Simulation summary

compound & symmetry & functional & result \\
\hline
La3Co & Pnma & r²SCAN & largest atomic magnetic moment 0.08 μB; saturation magnetization 0.04 T; magnitude of the spin polarisation of the Fermi-level density of states 25 %; energy by which FM order is favored over the best competing order 10 meV per magnetic atom \\
ZnMnCl$_4$ & Fdd2, #43 & r2SCAN+U+rVV10 & largest atomic magnetic moment 4.47 μB; saturation magnetization 0.00 T; energy by which FM order is favored over the best competing order -16 meV per magnetic atom \\
Cr2VO6 & P42/mnm & r²SCAN & largest atomic magnetic moment 2.01 μB; saturation magnetization 0.68 T; magnitude of the spin polarisation of the Fermi-level density of states 100 %; energy by which FM order is favored over the best competing order 20 meV per magnetic atom \\
LiEuAlO$_3$ & Cc, #9 & r²SCAN & largest atomic magnetic moment 6.63 μB; saturation magnetization 1.06 T; energy by which FM order is favored over the best competing order 3 meV per magnetic atom \\